WMoSe$_4$, 2D sheet
functional: DFT (PBEsol)
conduction band minimum below the vacuum level: 5.03 eV